Calculations on the (Ti_Ga + C_O) complex in β-gallium sesquioxide (ground-state structure at each charge state q) with HSE06 (remark: its two charges lie on unlike sites or axes; not checked against measurements) yield a defect level E(+1/-1) − Ev, hydrostatic strain with ΔV/V₀ = -1.5% of 3.269 eV, a defect level E(+1/-1) − Ev, hydrostatic strain with ΔV/V₀ = +1.5% of 3.202 eV, a (+1/-1) charge transition level above the VBM at -2% biaxial strain in the (001) plane of 3.147 eV, a (+1/-1) charge transition level above the VBM at +2% biaxial strain in the (001) plane of 3.210 eV, a defect level E(+1/-1) − Ev, uniaxially stressed along [100] to -1% strain of 3.205 eV and a defect level E(+1/-1) − Ev, uniaxially stressed along [100] to +1% strain of 3.263 eV.

Calculations on O on C's site in C (space group Fd-3m) (in its lowest form at each charge) with HSE06 (remark: the spin is unsure) yield a defect level E(0/-1) − Ev, hydrostatic strain with ΔV/V₀ = -1.5% of 4.145 eV, a defect level E(0/-1) − Ev, hydrostatic strain with ΔV/V₀ = +1.5% of 4.095 eV, an Ev-referenced 0/-1 charge-state transition energy at -2% biaxial strain in the (001) plane, most favourable orientation of 3.913 eV, an Ev-referenced 0/-1 charge-state transition energy at +2% biaxial strain in the (001) plane, most favourable orientation of 3.750 eV, a defect level E(0/-1) − Ev in the most stable orientation, uniaxially stressed along [110] to -1% strain of 4.054 eV and a defect level E(0/-1) − Ev in the most stable orientation, uniaxially stressed along [110] to +1% strain of 4.027 eV.

Calculations on O on N's site next to a vacancy of N in wurtzite AlN (space group P63mc) (in its lowest form at each charge) with HSE06 (remark: its two charges lie on unlike sites or axes; not checked against measurements) yield a defect level E(0/-1) − Ev, hydrostatic strain with ΔV/V₀ = -1.5% of 4.772 eV, a defect level E(0/-1) − Ev, hydrostatic strain with ΔV/V₀ = +1.5% of 4.689 eV, a (0/-1) charge transition level above the VBM at -2% biaxial strain in the (001) plane of 4.850 eV, a defect level E(0/-1) − Ev in the most stable orientation, uniaxially stressed along [100] to -1% strain of 4.789 eV and a defect level E(0/-1) − Ev in the most stable orientation, uniaxially stressed along [100] to +1% strain of 4.730 eV.

Calculations on B on C's site in 3C-SiC (space group F-43m) (in its lowest form at each charge) with HSE06 (remark: not checked against measurements) yield a defect level E(0/-1) − Ev, hydrostatic strain with ΔV/V₀ = -1.5% of 0.697 eV, a defect level E(0/-1) − Ev, hydrostatic strain with ΔV/V₀ = +1.5% of 0.677 eV, an Ev-referenced 0/-1 charge-state transition energy at -2% biaxial strain in the (001) plane, most favourable orientation of 0.726 eV, an Ev-referenced 0/-1 charge-state transition energy at +2% biaxial strain in the (001) plane, most favourable orientation of 0.622 eV and a defect level E(0/-1) − Ev in the most stable orientation, uniaxially stressed along [110] to +1% strain of 0.667 eV.

Calculations on the point defect As_In in CuAu-I ordered As2GaIn (space group P-4m2, No. 115) (ordered phase of the alloy, minimum-energy defect configuration at each q) with HSE06 (remark: not checked against measurements) yield a defect level E(+2/+1) − Ev, hydrostatic strain with ΔV/V₀ = -1.5% of 0.397 eV, a defect level E(+2/+1) − Ev, hydrostatic strain with ΔV/V₀ = +1.5% of 0.386 eV, a (+2/+1) charge transition level above the VBM at -2% biaxial strain in the (001) plane of 0.284 eV, a (+2/+1) charge transition level above the VBM at +2% biaxial strain in the (001) plane of 0.439 eV, a (+2/+1) charge transition level relative to the valence band maximum, -1% strain from uniaxial stress along [100] (tetragonal cell) of 0.327 eV and a (+2/+1) charge transition level relative to the valence band maximum, +1% strain from uniaxial stress along [100] (tetragonal cell) of 0.376 eV.

Calculations on the (V_O + V_O) complex in polar orthorhombic hafnium(IV) oxide (space group Pca2_1, No. 29) (ground-state structure at each charge state q) with HSE06 (remark: the pair may not be bound; the supercell may bias an open shell's anisotropy; a doubtful electronic state; not checked against measurements) yield a defect level E(+2/+1) − Ev, hydrostatic strain with ΔV/V₀ = -1.5% of 3.695 eV, a defect level E(+2/+1) − Ev, hydrostatic strain with ΔV/V₀ = +1.5% of 3.781 eV, a (+2/+1) charge transition level above the VBM at +2% biaxial strain in the (001) plane of 3.835 eV, a defect level E(+2/+1) − Ev, uniaxially stressed along [100] to -1% strain of 3.721 eV and a defect level E(+2/+1) − Ev, uniaxially stressed along [100] to +1% strain of 3.756 eV.

Calculations on W on Zr's site in monoclinic ZrO2 (space group P21/c) (in its lowest form at each charge) with HSE06 (remark: the supercell may bias an open shell's anisotropy; not checked against measurements) yield a defect level E(+2/+1) − Ev, hydrostatic strain with ΔV/V₀ = -1.5% of 2.968 eV, a defect level E(+2/+1) − Ev, hydrostatic strain with ΔV/V₀ = +1.5% of 2.977 eV, a (+2/+1) charge transition level above the VBM at -2% biaxial strain in the (001) plane of 3.106 eV, a (+2/+1) charge transition level above the VBM at +2% biaxial strain in the (001) plane of 2.928 eV, a defect level E(+2/+1) − Ev, uniaxially stressed along [100] to -1% strain of 2.995 eV and a defect level E(+2/+1) − Ev, uniaxially stressed along [100] to +1% strain of 2.926 eV.

With HSE06, we obtain for the point defect V_As in cubic gallium monoarsenide (ground-state structure at each charge state q) a defect level E(+3/+1) − Ev, hydrostatic strain with ΔV/V₀ = -1.5% of 0.006 eV, a defect level E(+3/+1) − Ev, hydrostatic strain with ΔV/V₀ = +1.5% of 0.227 eV, an Ev-referenced +3/+1 charge-state transition energy at +2% biaxial strain in the (001) plane, most favourable orientation of 0.124 eV and a defect level E(+3/+1) − Ev in the most stable orientation, uniaxially stressed along [110] to +1% strain of 0.112 eV.

Calculations on the (N_i + C_Si) complex in elemental silicon-I (ground-state structure at each charge state q) with HSE06 yield a defect level E(+1/0) − Ev, hydrostatic strain with ΔV/V₀ = -1.5% of 0.404 eV, a defect level E(+1/0) − Ev, hydrostatic strain with ΔV/V₀ = +1.5% of 0.443 eV, an Ev-referenced +1/0 charge-state transition energy at -2% biaxial strain in the (001) plane, most favourable orientation of 0.292 eV, an Ev-referenced +1/0 charge-state transition energy at +2% biaxial strain in the (001) plane, most favourable orientation of 0.288 eV, a defect level E(+1/0) − Ev in the most stable orientation, uniaxially stressed along [110] to -1% strain of 0.345 eV and a defect level E(+1/0) − Ev in the most stable orientation, uniaxially stressed along [110] to +1% strain of 0.389 eV.

With HSE06, we obtain for the point defect H_i in calcium difluoride (space group Fm-3m, No. 225) (ground-state structure at each charge state q) (remark: not checked against measurements) a defect level E(+1/-1) − Ev, hydrostatic strain with ΔV/V₀ = -1.5% of 6.040 eV, a defect level E(+1/-1) − Ev, hydrostatic strain with ΔV/V₀ = +1.5% of 6.026 eV, an Ev-referenced +1/-1 charge-state transition energy at -2% biaxial strain in the (001) plane, most favourable orientation of 5.996 eV, an Ev-referenced +1/-1 charge-state transition energy at +2% biaxial strain in the (001) plane, most favourable orientation of 5.937 eV, a defect level E(+1/-1) − Ev in the most stable orientation, uniaxially stressed along [110] to -1% strain of 6.043 eV and a defect level E(+1/-1) − Ev in the most stable orientation, uniaxially stressed along [110] to +1% strain of 6.042 eV.

With HSE06, we obtain for the point defect Ni_La in hexagonal lanthanum sesquioxide (space group P-3m1, No. 164) (ground-state structure at each charge state q) (remark: the supercell may bias an open shell's anisotropy; not checked against measurements) a defect level E(-1/-2) − Ev, hydrostatic strain with ΔV/V₀ = -1.5% of 3.648 eV, a defect level E(-1/-2) − Ev, hydrostatic strain with ΔV/V₀ = +1.5% of 3.515 eV, a (-1/-2) charge transition level above the VBM at -2% biaxial strain in the (001) plane of 3.970 eV, a (-1/-2) charge transition level above the VBM at +2% biaxial strain in the (001) plane of 3.075 eV, a defect level E(-1/-2) − Ev in the most stable orientation, uniaxially stressed along [100] to -1% strain of 3.586 eV and a defect level E(-1/-2) − Ev in the most stable orientation, uniaxially stressed along [100] to +1% strain of 3.529 eV.

With HSE06, we obtain for a vacancy of S in zinc-blende ZnS (space group F-43m) (in its lowest form at each charge) (remark: not checked against measurements) a defect level E(0/-1) − Ev, hydrostatic strain with ΔV/V₀ = -1.5% of 3.113 eV, a defect level E(0/-1) − Ev, hydrostatic strain with ΔV/V₀ = +1.5% of 3.180 eV, an Ev-referenced 0/-1 charge-state transition energy at -2% biaxial strain in the (001) plane, most favourable orientation of 2.901 eV, an Ev-referenced 0/-1 charge-state transition energy at +2% biaxial strain in the (001) plane, most favourable orientation of 3.027 eV, a defect level E(0/-1) − Ev in the most stable orientation, uniaxially stressed along [110] to -1% strain of 3.079 eV and a defect level E(0/-1) − Ev in the most stable orientation, uniaxially stressed along [110] to +1% strain of 3.131 eV.

Calculations on the point defect Zn_Si in low quartz (silicon(IV) oxide) (ground-state structure at each charge state q) with HSE06 (remark: the supercell may bias an open shell's anisotropy; depends on the cell's size; not checked against measurements) yield a defect level E(0/-1) − Ev, hydrostatic strain with ΔV/V₀ = -1.5% of 2.322 eV, a (0/-1) charge transition level above the VBM at -2% biaxial strain in the (001) plane of 2.187 eV, a defect level E(0/-1) − Ev in the most stable orientation, uniaxially stressed along [100] to -1% strain of 2.362 eV and a defect level E(0/-1) − Ev in the most stable orientation, uniaxially stressed along [100] to +1% strain of 2.434 eV.

Calculations on the (O_N + C_N) complex in c-boron nitride (ground-state structure at each charge state q) with HSE06 (remark: not checked against measurements) yield a defect level E(+1/0) − Ev, hydrostatic strain with ΔV/V₀ = -1.5% of 0.263 eV, a defect level E(+1/0) − Ev, hydrostatic strain with ΔV/V₀ = +1.5% of 0.286 eV, an Ev-referenced +1/0 charge-state transition energy at -2% biaxial strain in the (001) plane, most favourable orientation of 0.251 eV, an Ev-referenced +1/0 charge-state transition energy at +2% biaxial strain in the (001) plane, most favourable orientation of 0.173 eV, a defect level E(+1/0) − Ev in the most stable orientation, uniaxially stressed along [110] to -1% strain of 0.258 eV and a defect level E(+1/0) − Ev in the most stable orientation, uniaxially stressed along [110] to +1% strain of 0.242 eV.

Calculations on the (N_O + F_O) complex in C-type yttrium sesquioxide (ground-state structure at each charge state q) with HSE06 (remark: the pair may not be bound; the supercell may bias an open shell's anisotropy; not checked against measurements) yield a defect level E(+3/+1) − Ev, hydrostatic strain with ΔV/V₀ = -1.5% of 1.480 eV, a defect level E(+3/+1) − Ev, hydrostatic strain with ΔV/V₀ = +1.5% of 1.535 eV, an Ev-referenced +3/+1 charge-state transition energy at -2% biaxial strain in the (001) plane, most favourable orientation of 1.528 eV, an Ev-referenced +3/+1 charge-state transition energy at +2% biaxial strain in the (001) plane, most favourable orientation of 1.530 eV, a defect level E(+3/+1) − Ev in the most stable orientation, uniaxially stressed along [110] to -1% strain of 1.523 eV and a defect level E(+3/+1) − Ev in the most stable orientation, uniaxially stressed along [110] to +1% strain of 1.513 eV.

Calculations on the point defect Sn_Mg in magnesium monoxide (space group Fm-3m, No. 225) (ground-state structure at each charge state q) with HSE06 (remark: not checked against measurements) yield a defect level E(+2/0) − Ev, hydrostatic strain with ΔV/V₀ = -1.5% of 4.563 eV, a defect level E(+2/0) − Ev, hydrostatic strain with ΔV/V₀ = +1.5% of 4.423 eV, a (+2/0) charge transition level above the VBM at -2% biaxial strain in the (001) plane of 4.582 eV, a (+2/0) charge transition level above the VBM at +2% biaxial strain in the (001) plane of 4.352 eV, a defect level E(+2/0) − Ev, uniaxially stressed along [110] to -1% strain of 4.490 eV and a defect level E(+2/0) − Ev, uniaxially stressed along [110] to +1% strain of 4.416 eV.

With HSE06, we obtain for the (F_i + Li_Ga) complex in wurtzite gallium mononitride (ground-state structure at each charge state q) (remark: not checked against measurements) a defect level E(-1/-2) − Ev, hydrostatic strain with ΔV/V₀ = -1.5% of 2.185 eV, a defect level E(-1/-2) − Ev, hydrostatic strain with ΔV/V₀ = +1.5% of 2.133 eV, a (-1/-2) charge transition level above the VBM at -2% biaxial strain in the (001) plane of 2.256 eV, a (-1/-2) charge transition level above the VBM at +2% biaxial strain in the (001) plane of 1.918 eV, a defect level E(-1/-2) − Ev in the most stable orientation, uniaxially stressed along [100] to -1% strain of 2.142 eV and a defect level E(-1/-2) − Ev in the most stable orientation, uniaxially stressed along [100] to +1% strain of 2.098 eV.

With HSE06, we obtain for a vacancy of O in rhombohedral LaAlO3 (space group R-3c) (in its lowest form at each charge) (remark: rough, as the host's stress is far from linear; the supercell may bias an open shell's anisotropy; not checked against measurements) a defect level E(+2/+1) − Ev, hydrostatic strain with ΔV/V₀ = -1.5% of 3.503 eV, a defect level E(+2/+1) − Ev, hydrostatic strain with ΔV/V₀ = +1.5% of 3.538 eV, a (+2/+1) charge transition level above the VBM at +2% biaxial strain in the (001) plane of 3.463 eV, a defect level E(+2/+1) − Ev in the most stable orientation, uniaxially stressed along [100] to -1% strain of 3.438 eV and a defect level E(+2/+1) − Ev in the most stable orientation, uniaxially stressed along [100] to +1% strain of 3.481 eV.

Calculations on Li on Zn's site next to Li on Zn's site in InGaZnO4 (space group P2/m) (with its cations ordered, in its lowest form at each charge) with HSE06 (remark: the pair may not be bound; the supercell may bias an open shell's anisotropy; not checked against measurements) yield a defect level E(-1/-2) − Ev, hydrostatic strain with ΔV/V₀ = -1.5% of 1.247 eV, a defect level E(-1/-2) − Ev, hydrostatic strain with ΔV/V₀ = +1.5% of 1.314 eV, a (-1/-2) charge transition level above the VBM at -2% biaxial strain in the (001) plane of 1.432 eV, a (-1/-2) charge transition level above the VBM at +2% biaxial strain in the (001) plane of 1.083 eV, a defect level E(-1/-2) − Ev, uniaxially stressed along [100] to -1% strain of 1.296 eV and a defect level E(-1/-2) − Ev, uniaxially stressed along [100] to +1% strain of 1.267 eV.

With HSE06, we obtain for Sc on Si's site in beta-Si3N4 (space group P63/m) (in its lowest form at each charge) (remark: the supercell may bias an open shell's anisotropy; not checked against measurements) a defect level E(0/-1) − Ev, hydrostatic strain with ΔV/V₀ = -1.5% of 0.587 eV, a defect level E(0/-1) − Ev, hydrostatic strain with ΔV/V₀ = +1.5% of 0.593 eV, a (0/-1) charge transition level above the VBM at -2% biaxial strain in the (001) plane of 0.454 eV, a (0/-1) charge transition level above the VBM at +2% biaxial strain in the (001) plane of 0.745 eV, a defect level E(0/-1) − Ev in the most stable orientation, uniaxially stressed along [100] to -1% strain of 0.576 eV and a defect level E(0/-1) − Ev in the most stable orientation, uniaxially stressed along [100] to +1% strain of 0.622 eV.

Calculations on the (V_O + Al_Zr) complex in hafnium zirconate (space group Pc, No. 7) (ordered phase of the alloy, minimum-energy defect configuration at each q) with HSE06 (remark: the supercell may bias an open shell's anisotropy; not checked against measurements) yield a defect level E(0/-1) − Ev, hydrostatic strain with ΔV/V₀ = -1.5% of 4.390 eV, a defect level E(0/-1) − Ev, hydrostatic strain with ΔV/V₀ = +1.5% of 4.355 eV, a (0/-1) charge transition level above the VBM at -2% biaxial strain in the (001) plane of 4.345 eV, a (0/-1) charge transition level above the VBM at +2% biaxial strain in the (001) plane of 4.381 eV, a defect level E(0/-1) − Ev, uniaxially stressed along [100] to -1% strain of 4.351 eV and a defect level E(0/-1) − Ev, uniaxially stressed along [100] to +1% strain of 4.390 eV.

Calculations on the point defect V_P in cubic indium monophosphide (space group F-43m, No. 216) (ground-state structure at each charge state q) with HSE06 yield a defect level E(+3/+1) − Ev, hydrostatic strain with ΔV/V₀ = -1.5% of 0.138 eV, a defect level E(+3/+1) − Ev, hydrostatic strain with ΔV/V₀ = +1.5% of 0.374 eV, an Ev-referenced +3/+1 charge-state transition energy at -2% biaxial strain in the (001) plane, most favourable orientation of 0.009 eV, an Ev-referenced +3/+1 charge-state transition energy at +2% biaxial strain in the (001) plane, most favourable orientation of 0.263 eV, a defect level E(+3/+1) − Ev in the most stable orientation, uniaxially stressed along [110] to -1% strain of 0.146 eV and a defect level E(+3/+1) − Ev in the most stable orientation, uniaxially stressed along [110] to +1% strain of 0.253 eV.

With HSE06, we obtain for the (H_i + Mg_Al) complex in theta-aluminum(III) oxide (ground-state structure at each charge state q) (remark: the pair may not be bound; not checked against measurements) a defect level E(0/-2) − Ev, hydrostatic strain with ΔV/V₀ = -1.5% of 5.025 eV, a defect level E(0/-2) − Ev, hydrostatic strain with ΔV/V₀ = +1.5% of 4.936 eV, a (0/-2) charge transition level above the VBM at -2% biaxial strain in the (001) plane of 5.008 eV, a (0/-2) charge transition level above the VBM at +2% biaxial strain in the (001) plane of 4.940 eV, a defect level E(0/-2) − Ev, uniaxially stressed along [100] to -1% strain of 4.985 eV and a defect level E(0/-2) − Ev, uniaxially stressed along [100] to +1% strain of 4.975 eV.

Calculations on the point defect Zn_i in zinc-blende GeSi (space group F-43m, No. 216) (ordered phase of the alloy, minimum-energy defect configuration at each q) with HSE06 (remark: not checked against measurements) yield a defect level E(+2/+1) − Ev, hydrostatic strain with ΔV/V₀ = -1.5% of 0.141 eV, a defect level E(+2/+1) − Ev, hydrostatic strain with ΔV/V₀ = +1.5% of 0.140 eV, a (+2/+1) charge transition level above the VBM at -2% biaxial strain in the (001) plane of 0.034 eV, a defect level E(+2/+1) − Ev, uniaxially stressed along [110] to -1% strain of 0.068 eV and a defect level E(+2/+1) − Ev, uniaxially stressed along [110] to +1% strain of 0.097 eV.

Calculations on the (F_O + Al_Sn) complex in rutile tin(IV) oxide (space group P4_2/mnm, No. 136) (ground-state structure at each charge state q) with HSE06 (remark: the supercell may bias an open shell's anisotropy; its two charges lie on unlike sites or axes; not checked against measurements) yield a defect level E(+1/0) − Ev, hydrostatic strain with ΔV/V₀ = -1.5% of 0.352 eV, a defect level E(+1/0) − Ev, hydrostatic strain with ΔV/V₀ = +1.5% of 0.384 eV, a (+1/0) charge transition level above the VBM at -2% biaxial strain in the (001) plane of 0.361 eV, a (+1/0) charge transition level above the VBM at +2% biaxial strain in the (001) plane of 0.367 eV, a defect level E(+1/0) − Ev, uniaxially stressed along [100] to -1% strain of 0.372 eV and a defect level E(+1/0) − Ev, uniaxially stressed along [100] to +1% strain of 0.371 eV.

Calculations on the (O_i + H_i) complex in cubic diindium trioxide (ground-state structure at each charge state q) with HSE06 (remark: not checked against measurements) yield a defect level E(+1/-1) − Ev, hydrostatic strain with ΔV/V₀ = -1.5% of 1.903 eV, a defect level E(+1/-1) − Ev, hydrostatic strain with ΔV/V₀ = +1.5% of 1.895 eV, an Ev-referenced +1/-1 charge-state transition energy at -2% biaxial strain in the (001) plane, most favourable orientation of 1.929 eV, an Ev-referenced +1/-1 charge-state transition energy at +2% biaxial strain in the (001) plane, most favourable orientation of 1.916 eV, a defect level E(+1/-1) − Ev in the most stable orientation, uniaxially stressed along [110] to -1% strain of 1.889 eV and a defect level E(+1/-1) − Ev in the most stable orientation, uniaxially stressed along [110] to +1% strain of 1.891 eV.